4H-GeC (space group P63mc), -3% uniaxial strain along [0001] by PBEsol -> static dielectric constant 10.9
lanthanum fluoride sulfide (space group P4/nmm, tetragonal), (001) in-plane biaxial strain of -0.5% by PBEsol (remark: doubtful) -> static dielectric constant 17.0
BaMgAsH (space group P4/nmm, tetragonal) by PBEsol -> static dielectric constant 15.7
lanthanum copper oxytelluride (space group P4/nmm, tetragonal) by r2SCAN+D4 -> static dielectric constant 18.7
PbMg₅Se₆ (space group C2/m, monoclinic) by PBEsol -> static dielectric constant 24.9
CdGeTeO6 (space group P312) by PBEsol -> static dielectric constant 10.9
Na4SO5 (space group I4) by PBEsol -> static dielectric constant 7.5
BeMg3Se2Te2 (space group Pmm2) by PBEsol -> static dielectric constant 8.5
Ba₂TlSbO₆ (space group R-3, rhombohedral) by PBEsol (remark: doubtful) -> static dielectric constant 24.8
KLiNb2S6 (space group R3) by PBEsol (remark: doubtful) -> static dielectric constant 43.0
sodium fluorotitanate (space group P-31m, trigonal) by PBEsol -> static dielectric constant 6.5
BaSi₄O₉ (space group C2, monoclinic) by PBEsol -> static dielectric constant 10.8
NaLiNb₂Te₄ (space group P-3m1, trigonal) by PBEsol (remark: doubtful) -> static dielectric constant 17.9
HfSn₃O₈ (space group Cmmm, orthorhombic), (100) in-plane biaxial strain of -1.5% by PBEsol -> static dielectric constant 14.1
LiTlGeF6 (space group F-43m) by PBEsol -> static dielectric constant 15.9
NaSrGeNbO₆ (space group F-43m, cubic) by PBEsol -> static dielectric constant 32.8
Li₄UO₅ (space group I4/m, tetragonal), (001) in-plane biaxial strain of +0.75% by r2SCAN -> static dielectric constant 16.5
InAlPAs (space group Pmm2, orthorhombic), -1.5% [001] uniaxial strain by PBEsol (remark: doubtful) -> static dielectric constant 13.1
InGaAl₂O₆ (space group Cm, monoclinic) by r2SCAN -> static dielectric constant 13.6
lithium tetraselenophosphate (space group Pmn2₁, orthorhombic) by PBEsol -> static dielectric constant 7.5
MgSnCl₆ (space group R-3, rhombohedral) by PBEsol -> static dielectric constant 9.2
K₂TaNbO₆ (space group Cm, monoclinic), +1% [001] uniaxial strain by PBEsol -> static dielectric constant 80.5 [measured: KTa0.50Nb0.50O3 (alloy): static permittivity 290 (at 12.5 GHz, 350 nm film on R-plane sapphire, resonant cavity)]
Cs₂TeCl₄Br₂ (space group I4/mmm, tetragonal) by PBEsol -> static dielectric constant 7.8
bismuth tetroxide (space group C2/c, monoclinic) by PBEsol -> static dielectric constant 30.3
B3 aluminum arsenide, (001) in-plane biaxial strain of -2% by PBEsol -> static dielectric constant 11.4 [measured: unstrained AlAs (zincblende, F-43m): static permittivity 10.06]
hafnium oxysulfide (space group P2₁3, cubic), +3% [001] uniaxial strain by PBEsol -> static dielectric constant 16.3
BaSrO2 (space group P-6m2), +1% uniaxial strain along [11-20] by PBEsol -> static dielectric constant 18.9
Be2Cd2Se3Te (space group C2) by PBEsol -> static dielectric constant 10.4
InAlS3 (space group R3c), +1% biaxial strain in the (0001) plane by PBEsol -> static dielectric constant 18.7
rutile-type zirconium dioxide (space group P4₂/mnm, tetragonal) by PBEsol -> static dielectric constant 35.5 [measured: ZrO2 (phase not stated): static permittivity 25 (approximate value)]
CsTlSe (space group P4/nmm) by PBEsol (remark: doubtful) -> static dielectric constant 14.1
NaScS₂ (space group R-3m, rhombohedral), -1.5% [11-20] uniaxial strain by PBEsol -> static dielectric constant 15.3